TS1 for Ti-O cleavage of Ti(OH)2F-OTi(OH)3 (TiO2 cluster model) by HF + H3O⁺ in aqueous solution, 3 further explicit waters, etchant at 1 mol/L, its parts already together, a path on which the metal first binds the new group; at this point: Ti-F forms and H transfer | ωB97M-V/SMD//B3LYP-D4 | WBI(Ti–O_leaving): 0.89 | IAO partial charge of the central Ti: 1.53 e | IAO atomic charge on the departing O atom: -0.73 e | Wiberg index for the partially formed Ti-F bond: 0.15